Calculated properties

r2SCAN+rVV10 gives TiNbS4 in P2/m (remark: doubtful: it includes the strain energy of another functional's geometry) an E_mix (ref. TiS2 and NbS2, both P-3m1) of 3.684 meV per atom.